Formula  Space group  Case  Functional  Remark  1D anharmonic fundamental frequency along this mode [cm-1]  First overtone ν_02 (anharmonic) [cm-1]  Anharmonic fundamental frequency with H replaced by D [cm-1]  Anharmonic H/D frequency ratio  Percentage change in wavenumber from harmonic to anharmonic [%]
AlAs  -  Te–H defect pair (Te_As–H_i), charge 0, C3v symmetry, local vibrational mode: the highest of 2, mainly a stretch of Al-H  r2SCAN  the neighbours' giving way would lower it by roughly 3%  1505  2966  1086  1.386  -3.2
hexagonal La2O3  P-3m1  Al on La's site next to interstitial H, charge +1, C1 but nearly Cs symmetry, local vibrational mode: the highest of 7, mainly a stretch of O-H  r2SCAN  -  3393  6590  2507  1.353  -5.2
AlN  -  C–H defect pair (C_N–H_i), charge +4, C1 symmetry, local vibrational mode: the highest of 4, mainly a stretch of C-H  r2SCAN  the structure may be metastable in r2SCAN  3049  5969  2263  1.348  -4.1